{"compound": "unsupported 8-cation-layer (100) slab cleaved from ferroelectric o-ZrO2 (Pca21)", "system": "polar c axis, bare surfaces", "method": "HSE06 on r2SCAN+rVV10 geometries", "remark": "not checked against measurements", "specific surface energy (mean of both faces) [J/m2]": 1.4, "energy with respect to the bulk monoclinic (P21/c) phase [meV per cation]": 339.7, "energy of the uncleaved crystal above the bulk monoclinic phase (space group P21/c) [meV per cation]": 62.7, "vacuum-level difference ΔE_vac between the two sides (absolute value) [eV]": 0.00}